{"compound": "5-atom Mg cluster on the bare TaC(100) surface", "system": "lowest-energy structure lying parallel to the surface", "method": "r2SCAN+rVV10", "shortest Mg-Mg bond length in the cluster [Å]": 3.07, "minimum distance to surface C atoms [Å]": 2.18, "net spin magnetization of the cluster by Hirshfeld partitioning [μ_B]": 0.0, "adhesion energy relative to the free cluster frozen in its supported geometry (positive = bound) [eV]": 8.51}
{"compound": "an N dangling bond (backed by two Si) near the interface of Si3N4 on GaN(1-100)", "system": "3.4 Å into the amorphous Si3N4 from interface 2, total charge 0, reaction: N• + H2 → N-H + H", "method": "r2SCAN+rVV10", "remark": "one path at one site in one model; not checked against measurements", "energy of the separated products relative to the separated reactants [eV]": -0.14}
{"compound": "W(110), with half a layer of O in threefold hollows (2×1)", "system": "Hf atom (in Cl3Hf; bonded to 3 Cl, and to 2 O of the surface) of reacted HfCl4 (split into Cl3Hf (on O and W) and Cl (on W)), coverage 0.88 per nm²", "method": "r2SCAN+rVV10", "remark": "other products may be lower", "minimum bond distance r_min(Hf–Cl) [Å]": 2.32, "max. Hf-Cl bond distance [Å]": 2.46, "shortest Hf(adsorbate)–O(surface) bond length [Å]": 2.05, "longest Hf–O(surf) bond length [Å]": 2.12, "height h above the top non-H atom of the adsorbate-free slab [Å]": 1.5}
{"compound": "Os", "space_group": "P63/mmc", "system": "Co replacing Os at the I2 fault, (0001) plane,", "method": "RPBE on r2SCAN geometries", "remark": "not checked against measurements; the reference site may not be converged; this method finds another magnetic state", "E_seg at the site nearest the fault plane, negative for binding [eV]": -0.117}
{"compound": "baddeleyite-type HfO2", "system": "(Sc_{Hf} + Al_{Hf}) complex, charge -1, spin 1/2, about C1 symmetry, nucleus: Sc with 7 O at 2.04 to 2.76 Å, part of the defect, 2.76 Å from the atom with the most spin", "method": "HSE06 hybrid DFT", "remark": "transition-metal guests' couplings missed their lab check; this charge is never the stable one", "A(⁴⁵Sc) principal value of smallest magnitude [MHz]": 0.37, "middle-magnitude principal ⁴⁵Sc HFCC [MHz]": 0.50, "eigenvalue of the hyperfine matrix A(⁴⁵Sc) with the largest absolute value [MHz]": 6.56, "core-polarization contribution to the ⁴⁵Sc isotropic hyperfine coupling constant [MHz]": -0.23}
{"compound": "the reaction SiH2I2* → SiH2I* + I* on Ru/Si-terminated CsCl-type RuSi(110) precovered with 12.3 O per nm²", "system": "0.97 nm² cell", "method": "RPBE//rev-vdW-DF2", "remark": "the layer has a lower arrangement that the search missed; the surface itself rearranges; counts from the reactant's rearranged layer; the search may have missed a lower arrangement of the layer; may include a further rebuilding of the surface", "transition-state energy referenced to the vapour-phase reactant [eV]": 2.38}
{"compound": "Si3H8 adsorbed on Si-terminated CoSi2(111) precovered with 4.0 (Cp) per nm²", "system": "1.49 nm² cell", "method": "rev-vdW-DF2", "remark": "the layer has a lower arrangement that the search missed", "q_Bader(ads) [e]": 0.01, "adsorption-induced work function change [eV]": -0.01, "highest harmonic wavenumber of the adsorbate [cm^-1]": 2161}
{"compound": "HCOOH(ad) on an Ir(111) slab preloaded with 1.2 C5H4Et groups per nm²", "system": "in-plane cell area 1.61 nm²", "method": "optB88-vdW//rev-vdW-DF2", "remark": "the same calculation in rev-vdW-DF2 missed its lab check on clean surfaces", "ΔE_ads (negative for stable adsorption) [eV]": -0.68}